- cleavage of Al(C$_{2}$H$_{5}$)Br* into Al(C$_{2}$H$_{5}$)* + Br* on a D0₂₃ ZrAl$_{3}$(110) slab terminated by Al: r2SCAN+rVV10//rev-vdW-DF2 (remark: this method puts whole depositions too far uphill) reaction energy (each species adsorbed separately) -0.16 eV
- a-SiOₓ (x = 1.5, Si$_{44}$O$_{66}$ model), reaction Si-O + H2 → Si-H + H-O of one molecule with one Si-O bond, single typical site: bond length 1.6 Å, Si under attack with 4 O neighbors, departing O with 2 Si neighbors and a bond angle of 156°: rev-vdW-DF2 on r2SCAN+rVV10 geometries (remark: the same calculation in r2SCAN+rVV10 missed its lab check on reaction energies; the glass is a bond-switching model; the attacked bond doesn't fully break) reaction energy (from the free gas and the empty glass, negative if favourable) 1.55 eV
- amorphous SnO$_{2}$ network, reaction Sn-O + NH3 → Sn-NH2 + H-O of one molecule with one Sn-O bond, representative scissile bond of 2.06 Å, attacked Sn center 5-fold coordinated by O, departing O 3-fold by Sn, angled 119° and 131° from that bond: rev-vdW-DF2 on r2SCAN+rVV10 geometries (remark: the same calculation in r2SCAN+rVV10 missed its lab check on reaction energies; a learned potential made the glass; other bonds change too; the search is unsure in glasses with a metal) reaction energy (from the free gas and the empty glass, negative if favourable) 2.12 eV
- bare monoclinic ZrO2(-111), ligand transfer O* + BF3 → O-BF2* + F*, which hands F to a top Zr atom (originally bonded to 6 O), 1.33 nm² cell: r2SCAN+rVV10 (remark: not checked against measurements; the ligand ends on another atom) reaction energy (from the separated reactants to the product) -2.20 eV, reaction energy (from the separated reactants to the product, at the best site found) -2.40 eV
- a-SiO$_{2}$ (1 OH per 6 Si, Si$_{36}$O$_{75}$H$_{6}$ supercell), reaction Si-OH + CH3OH → Si-OCH3 + H2O of one molecule with one Si-OH bond, attack at Si in 4-fold O coordination, leaving O attached to 1 H and 1 Si with a bond angle of 121°, at one 1.61 Å bond selected for a low-energy TS: r2SCAN on r2SCAN+rVV10 geometries (remark: the same calculation in r2SCAN+rVV10 missed its lab check on reaction energies; the glass is a bond-switching model; includes a lasting rearrangement of the glass) reaction energy (from the free gas and the empty glass, with the by-product removed to the gas, negative if favourable) 0.49 eV
- reaction H2O* + O* → 2 OH* on Si-terminated NbSi2(10-12) precovered with 13.7 O per nm², surface cell area 1.53 nm²: RPBE//rev-vdW-DF2 (remark: not checked against measurements; the surface itself rearranges; the layer rearranges into a lower form than its reference; the layer rearranges into a higher form than its reference, and a lower one may exist; the layer has a lower arrangement that the search missed; may include a further rebuilding of the surface) reaction energy (each species adsorbed separately) -2.64 eV
- the reaction Hf(N(CH3)2)2(NH2)(Cp)* → Hf(N(CH3)2)2Cp(NH)* + H* on Hf/N-terminated HfN(100): RPBE//rev-vdW-DF2 (remark: this method puts whole depositions too far uphill) reaction energy (each species adsorbed separately) -0.71 eV
- CH$_{3}$OH(a) → CH$_{2}$OH(a) + H(a) on the Rh(111) surface with a preadsorbed oxygen density of 11.9 atoms/nm², surface cell area 1.01 nm²: optB88-vdW//rev-vdW-DF2 (remark: not checked against measurements; the layer rearranges into a higher form than its reference, and a lower one may exist) reaction energy (each species adsorbed separately) 0.88 eV